With DFT (r2SCAN), we obtain for the (110) surface of TiPdZnAl (F-43m) (10.9 Å film) an average nearest-neighbor distance of 2.592 Å, a z_max − z_min of the slab's atomic positions of 9.663 Å and a closest atom–atom distance of 2.492 Å.

With rVV10, we obtain for In2SSe2 (C2/m) a theoretical min. direct gap of 0.867 eV.

With MGGAC, we obtain for the (100) surface plane of Rh2SrAs2 (I4/mmm) (8.1 Å thick film) a theoretical bandgap of 0.00 eV.

With hybrid DFT (HSE06), we obtain for a neutral Ge interstitial in Si6CGe5 (C222) (24-atom cell, from the pure elements) (remark: doubtful: it includes the strain energy of another functional's geometry) an E_form of 3.48 eV.